First-principles data

## gamma-Y2Si2O7
HSE06@PBE results
computed minimum direct band gap: 6.881 eV

## 3R-MoS2, -3% biaxial strain in the (0001) plane
PBE results
computed minimum direct band gap: 2.085 eV

## HfRb4Se4 [P-43m, #215]
PBEsol results
computed minimum direct band gap: 2.532 eV

## AlInN2 [P3m1, #156]
PBE+D3(BJ) results
computed minimum direct band gap: 0.970 eV
measured: Al0.5In0.5N (alloy, wurtzite, P63mc): optical gap 2.56 eV (film, sputtered on sapphire, degenerate n-type 10^20-10^21 cm-3, Burstein-Moss shifted)

## Mo4S6SeTe [Pm], at 8 GPa
HSE06@PBE results
computed minimum direct band gap: 1.532 eV

## 24R-SiC, -1.5% biaxial strain in the (0001) plane
GFN1-xTB (tight binding) results
computed minimum direct band gap: 2.825 eV
measured: unstrained SiC (cubic, F-43m): smallest direct gap 6.0 eV (300 K)

## MoWTe4 [P-6m2, #187], +3% biaxial strain in the (0001) plane
LDA results
computed minimum direct band gap: 0.706 eV

## PbGeSiO6 [P2, #3]
HSE06@PBE results
computed minimum direct band gap: 3.366 eV

## Cu3AgO2 [R-3m, #166], at 8 GPa
B3LYP results
computed minimum direct band gap: 2.387 eV

## BaCaZr2O6 [Fm-3m]
PBEsol results
computed minimum direct band gap: 3.189 eV

## SnMgGe2O4 [I4mm, #107], at 2 GPa
r2SCAN0 results
computed minimum direct band gap: 2.930 eV

## CdYRbN2 [P222, #16], -1.2% biaxial strain in the (100) plane
PBE0@PBE results
computed minimum direct band gap: 1.926 eV